First-principles data

optB88-vdW gives S1 Se3 W1 Zr1 (space group P3m1, #156) (4:4 superlattice) a density of electronic states g(E) within roughly 0.4 eV on either side of the Fermi level of 0.201 states/eV per atom.
PET-OMAD-S (machine-learned potential) gives Pb1 Si1 Sn2 (space group R3m, #160) a compression modulus of 42 GPa.
PBEsol gives Al4 As1 N2 P1 (space group Pm, #6) a ρ_calc of 3.256 g/cm3, a nearest-neighbor distance averaged over all atoms of 2.035 Å, a length of lattice vector a of 5.854 Å, a cell length b of 3.475 Å, a unit-cell edge length c of 6.063 Å and a lattice parameter β (conventional cell) of 90.04 °.
PBE predicts that a sheet of WSSe (two layers, turned 180°, Se over a hollow) (remark: doubtful) has an ionization potential of 5.67 eV.
rev-vdW-DF2 gives an isolated sheet of I1 Lu1 P1 Tl1 (remark: doubtful) an ionization potential of 5.51 eV.
PBEsol predicts that BaSrPt2AsP (space group P-3m1) (2 + 2 superlattice) has a volume of 23.5 Å³/atom.
rev-vdW-DF2 gives an isolated sheet of Pb1 Sb2 Te4 (2L, parallel orientation, Te eclipsing Te) an electron affinity (EA) of 4.52 eV.
PBEsol predicts that MnPtSe2 (space group Pmma) has a density of electronic states g(E) within roughly 0.4 eV on either side of the Fermi level of 0.633 states/eV per atom, a spin polarization ratio near the Fermi energy of -15.49 % and a largest on-site spin moment of 3.173 μ_B.
r2SCAN+D3(BJ) gives a sheet of GeSSe (two layers, turned 180°, Se over Se) (remark: doubtful) an electron affinity (EA) of 6.12 eV.
r2SCAN+rVV10 predicts that an isolated sheet of tungsten disulfide (2L, θ = 180°, S atop W) has an electron affinity (EA) of 3.98 eV.
PBEsol predicts that Co3 Ge1 Si1 (space group P3m1, #156) (2:2 superlattice) has a density of electronic states g(E) within roughly 0.4 eV on either side of the Fermi level of 1.031 states/eV per atom, a spin polarization ratio near the Fermi energy of -31.32 % and a largest on-site spin moment of 0.780 μ_B.
PET-OMat-S+D3(BJ) (machine-learned potential) predicts that Cd1 Hg1 Se2 Te2 Zn2 (space group Pmm2, #25) (1:1 superlattice) has an enthalpy of formation of -0.38 eV/atom.
PBE predicts that fcc ruthenium has a ρ_calc of 12.14 g/cm3, a nearest-neighbor distance averaged over all atoms of 2.694 Å, a length of lattice vector a of 3.810 Å and a mean Ru–neighbor distance (12 nearest neighbors) of 2.694 Å. As measured, Ru (phase not stated) has a density of 12.45 g/cm³ (one of several solid forms).
PET-OMat-S (machine-learned potential) gives Al1 Ga1 In2 Sb4 (space group R3m, #160) (2:2 superlattice) an enthalpy of formation of -0.11 eV/atom.
r2SCAN+rVV10 gives NbWSe2S2 (space group P-6m2) (2 + 2 superlattice) (remark: doubtful) a density of electronic states g(E) within roughly 0.4 eV on either side of the Fermi level of 0.400 states/eV per atom.
MACE-MPA-0 (machine-learned potential) gives C1 Hf1 N1 Ti1 (space group P3m1, #156) (3:3 superlattice) an enthalpy of formation of -1.23 eV/atom.
LDA predicts that Mo2 Ta1 Ti1 (space group C2/m, #12) has a density of electronic states g(E) within roughly 0.4 eV on either side of the Fermi level of 1.043 states/eV per atom.
HSE06 predicts that an isolated sheet of Mo1 Se1 Te1 (remark: doubtful) has an electron affinity (EA) of 4.07 eV.
PBEsol predicts that scandium oxide (space group P-3m1, #164) has an enthalpy of formation of -3.55 eV/atom. Experimentally, Sc2O3 (Ia-3) has a formation enthalpy of -455.6 kcal/mol (298 K).
PBE gives NbTiN2 (space group P-3m1) a ρ_calc of 6.718 g/cm3, a nearest-neighbor distance averaged over all atoms of 2.174 Å, a length of lattice vector a of 2.942 Å, a unit-cell edge length c of 5.566 Å and a mean Ti–neighbor distance (6 nearest neighbors) of 2.151 Å.
LDA predicts that a sheet of GeC has an ionization potential of 4.78 eV.
r2SCAN+D3(BJ) predicts that tin tetrachloride (space group P2/c, #13) (remark: doubtful) has a harmonic mean of the directional hole effective masses of 1.981 m_0.
PBEsol+D3 gives layered hexagonal aluminum nitride (space group P6_3/mmc, #194) a calculated E_g of 3.45 eV. When AlN (wurtzite, P63mc) is measured, the band gap is 6.2 eV (300 K, direct).
PBEsol gives Co2 Fe1 Mn1 Ni2 Pd2 (space group Pmmm, #47) (2:2 superlattice) an enthalpy of formation of 0.00 eV/atom.